Calculated properties

Q: What does r2SCAN+rVV10 give for the (100) surface of Cd3Mg2Se2Te3 in Imm2 (4.5 Å thick film) (remark: doubtful: it includes the strain energy of another functional's geometry)?
A: The surface energy per unit area is 0.38 J m-2.

Task: estimate the PBEsol result for the (101) surface of intermetallic Hf3RhCo2 in P4/mmm (11.9 Å thick film).
Answer: mean density of states in a window of roughly ±0.2 eV centred on E_F 0.873 states/eV per atom, spin polarization near the Fermi level 3.95 % and maximum local spin moment 0.804 μB

Q: What does PBEsol give for Hf substituting for Zr in Zr2IrNi3Si4 in P-4m2 (1 in 8)?
A: The substitution energy is 0.39 eV.

Task: estimate the LDA result for Rh substituting for Co in TaRuCoPt in Pmmm (1 in 8) (remark: doubtful: it includes the strain energy of another functional's geometry).
Answer: substitution energy -0.42 eV

Task: estimate the HSE06 result for a neutral Ag antisite on the Ca site (AgCa) in intermetallic Sr2CaAg2 in P4/mbm (vs. pure elements, 30 atoms/cell) (remark: doubtful: it includes the strain energy of another functional's geometry).
Answer: defect formation enthalpy ΔH_f 0.07 eV

Q: What does r2SCAN give for the (101) surface of intermetallic YScAg4 in P4/mmm (10.0 Å thick film)?
A: The mean density of states in a window of roughly ±0.2 eV centred on E_F is 0.522 states/eV per atom.

Q: What does r2SCAN give for the (001) surface of sodium calcium tantalum oxide (Na3Ca2TaO6) in Fddd (9.8 Å thick film)?
A: The ionization energy is 3.92 eV.

Task: estimate the WC result for palladium silver antimonide (PdAgSb4) in P4/mmm.
Answer: mean density of states in a window of roughly ±0.4 eV centred on E_F 0.419 states/eV per atom